Simulation summary

Calculations on HfTi2Pd4As4 in Pm, monoclinic with r2SCAN meta-GGA yield an atomic volume of 17.1 A^3/atom.